DFT results

reconstructed amorphous Al2O3 with OH, recoil ejection of H from the surface, one trajectory with 6.896 eV imparted along the outward normal to the topmost atom, H, held to the surface by 1 H-O bond, 1.11 nm² surface cell at 0 K
functional: r²SCAN molecular dynamics
remark: a learned potential made the glass
E_⊥(H) at t = 1.53 fs: 5.39 eV
E_⊥(H) at t = 3.38 fs: 2.72 eV
E_⊥(H) at t = 6.3 fs: 0.88 eV
E_⊥(H) at t = 11.68 fs: 0.26 eV
E_⊥(H) at t = 19.29 fs: 0.18 eV

rearranged form of amorphous HfO2 with F, then modified (added HF: 0.8 per nm²), recoil ejection of H from the surface, 7.959 eV H recoil perpendicular to and away from the surface, site 2.64 Å below the outermost atom, 1 H–O surface bond, cell area 1.19 nm², 0 K, one run
functional: r²SCAN molecular dynamics
remark: a learned potential made the glass
E_⊥(H) at t = 1.39 fs: 7.71 eV
E_⊥(H) at t = 2.85 fs: 5.98 eV
E_⊥(H) at t = 4.53 fs: 3.66 eV
E_⊥(H) at t = 6.55 fs: 2.10 eV
E_⊥(H) at t = 9.23 fs: 1.36 eV
E_⊥(H) at t = 12.5 fs: 0.93 eV